Cu2ZnSnS4 in P-42c, neutral Zn interstitial, 32-atom cell, from the pure elements; PBEsol; formation energy: 1.4 eV